crystal	space group	case	theory	remark	result
single Nb adatom at a close-packed step of fcc Co(100)	-	-	transition-state theory on r2SCAN+rVV10 with RPBE's prefactor	this method missed its lab check on barriers; the adatom is metastable, as it's lower once it enters or rearranges the surface	per-path rate constant for interlayer hopping down the step at 25 °C 0.0080 s⁻¹; per-path rate constant for interlayer hopping down the step at 100 °C 6.2 s⁻¹; per-path rate constant for interlayer hopping down the step at 250 °C 12000 s⁻¹; per-path rate constant for interlayer hopping down the step at 400 °C 830000 s⁻¹
amorphous InGaZnO4 (cooled at 3 K/ps)	-	O atom (bonded to 1 In, 1 Ga and 1 Zn; 2.86 Å from the defect) at an O vacancy with one H 2.9 Å away (charge -1; as H on metal; the missing O was bonded to 3 In; the metals nearest to the vacant site are In at 1.9 Å, In at 1.9 Å, In at 2.0 Å, Zn at 2.9 Å and Ga at 3.5 Å)	HSE06 on r2SCAN geometries	such values missed their lab check; a learned potential made the glass; metals trap two of the electrons, and in HSE06 such forms are almost never as stable as charge +1; includes a lasting rearrangement of the glass	¹⁷O quadrupole coupling constant (C_Q) 5.20 MHz
cleavage of CCCC(CF3)O* into CCCC(CF2)O* and F* on the Al/Cu-terminated (101) surface of θ-phase CuAl2	-	-	harmonic transition-state theory on rev-vdW-DF2	this method missed its lab check on barriers; the surface itself rearranges	log10(k1/s⁻¹), forward step, T = 200 °C 9.0; log10(k1/s⁻¹), forward step, T = 300 °C 9.6; log10(k1/s⁻¹), forward step, T = 400 °C 10.1; 300 °C reverse rate constant per site at unit coverages, log10(k/s⁻¹) -0.8
alpha-Ga2O3	-	gadolinium atom occupying a gallium lattice site	hybrid DFT (HSE06)	a further charge may be stable	highest stable charge state 1 e
bare θ-TaN(0001), ending in Ta	-	surface Ta atom (bonded to 3 N, and to Mo and Cl of the adsorbate; level with the adsorbate-free surface's top heavy atom) beside reacted MoO2Cl2 (split into ClMo (on Ta), 2 × O (on Ta) and Cl (on Ta)), coverage 1.12 per nm²	RPBE ΔSCF on r2SCAN+rVV10 geometries	its lab check passed, but had no case like this; the surface is metastable, as it has a lower form; its calibration, in a metal, may not carry over; other products may be lower	BE(Ta 4f7/2) relative to the Fermi edge with single-line experimental calibration 22.45 eV
F on O's site in amorphous In-Ga-Zn oxide (In:Ga:Zn = 5:1:6)	-	at an O site originally bonded to Ga at 1.84 Å, In at 2.06 Å, In at 2.16 Å, Fermi level at the conduction band minimum, against ½F2 and ½O2	DD-PBE0	a learned potential made the glass; not checked against measurements; one site in one model; includes a lasting rearrangement of the glass	charged-state formation energy (q = +1) -0.80 eV
solid Ga2(C11H23NO3)2(Me)2 (C11H23NO3 has SMILES COCCN(CC(C)(C)[O-])CC(C)(C)[O-])	-	hypothetical molecular solid isotypic with the aluminum analogue, P-1, Z(primitive) = 1	rev-vdW-DF2	-	shortest intermolecular Ga···C distance 4.30 Å
gaseous AlCl2(NCO)	-	name: dichloro(isocyanato)aluminium	binary-encounter-Bethe (BEB) theory on G0W0 levels//ωB97X-D3(BJ)	not checked against measurements	⟨σ_ion v⟩ for Maxwellian electrons at kT_e = 2 eV 1.6e-16 m³/s; ⟨σ_ion v⟩ for Maxwellian electrons at kT_e = 3 eV 1.8e-15 m³/s; ⟨σ_ion v⟩ for Maxwellian electrons at kT_e = 5 eV 1.4e-14 m³/s; ⟨σ_ion v⟩ for Maxwellian electrons at kT_e = 10 eV 8.5e-14 m³/s
baddeleyite-type HfO2	-	tin–tin defect pair (Sn_{Hf}–Sn_{Hf}), charge -1, spin 1/2, about C1 symmetry, nucleus: Sn with 6 O at 2.06 to 2.43 Å, part of the defect and with the most spin	DD-PBE0 on HSE06 geometries	this charge is never the stable one	spin-up minus spin-down electron count in the atom's Voronoi cell 0.400 electrons
polar Pca2₁ phase of ZrO2 doped with N on 3.12% of anion sites and compensated by vacancies on 1.56% of O sites	-	(111) thin film, ε_biaxial = 0%, Zr32O61N2 supercell, coherent switching via Pbcm with oxygen passing through the cation layers	HSE06 on r2SCAN+rVV10 geometries	-	calculated band-gap energy (at the transition state) 4.10 eV
gas-phase ligand-exchange reaction HfH3(CH3O) + SiH4 → HfH4 + SiH3OCH3	-	-	CCSD(T)//ωB97X-D3(BJ)	not checked against measurements; the saddle lies below the separated products; its basis overbinds saddles with such heavy atoms, so the barrier is probably too low	298 K activation enthalpy for the singlet channel measured from the separated-reactant asymptote 69.8 kJ mol⁻¹
gas-phase dissociation BCpMe2 → BMe2 + Cp	-	-	CCSD(T)//ωB97X-D3(BJ)	not checked against measurements	bond cleavage energy at 0 K 3.71 eV
monoclinic BiSbTe3	P2/m, No. 10	aluminum atom occupying a bismuth lattice site, alloy with ordered site occupancies	DD-RSH-CAM	-	Al–Te nearest-neighbour bond length for charge 0 2.79 Å; displacement of Al from the lattice site in charge state 0 0.21 Å
sublimation Yb2(dme)2(C3HF6O)6(s) → Yb2(dme)2(C3HF6O)6(g) (C3HF6O has SMILES [O-]C(C(F)(F)F)C(F)(F)F)	-	crystalline molecular solid, P21/c, 2 formula units per primitive unit cell, crystallographic disorder removed in the model	rev-vdW-DF2	this method missed its lab check on differences between like compounds; this functional's sublimation energies depend on the pseudopotentials	E_sub (no ZPE or thermal corrections) 179.6 kJ mol⁻¹; estimated sublimation enthalpy ΔH_sub at 298 K (static ΔE_sub − 2RT) 174.6 kJ mol⁻¹; energy required to separate the crystal into isolated molecules frozen at their crystal geometry 188.8 kJ mol⁻¹; ΔE_intra (crystal conformation → relaxed gas-phase conformation) -9.2 kJ mol⁻¹
the aqueous cleavage of the Si-N bond of SiF2-NH in the ring SiF2NH(SiH2NH) (a cluster model of silicon nitride) by acid hydrolysis with H3O⁺	-	3 further explicit waters, etchant at 1 mol/L, an alternative to the lowest path found, associative path	ωB97M-V/C-PCM//B3LYP-D4	this method missed its lab check; the vibrations don't confirm a saddle; ωB97M-V's Si-N barriers are far below those from measured etch rates	ΔG‡ at 25 °C (maximum rise in G from the reactants or any prior minimum) 39.9 kJ mol⁻¹
a Ga vacancy near the interface of SiO2 on GaN(1-100)	-	4.3 Å into the GaN from interface 2, at a site bonded to 4 N, Fermi level at the VBM of GaN, against α-Ga	hybrid DFT (HSE06)	one site in one model; the defect moves or rebonds away from this site; not converged with the cell's size; a hybrid's energy for a metal is a doubtful reference; not checked against measurements	ΔHf (q = +4) 4.84 eV; ΔHf (q = +3) 4.81 eV; ΔHf (q = +2) 5.95 eV